{"formula": "trigonal Ni9Ga2Ge", "sg": "P-3m1", "xc": "HISS", "remark": "doubtful", "enthalpy of mixing ΔH_mix from the Pm-3m end members Ni3Ge and Ni3Ga [meV per atom]": -39.69}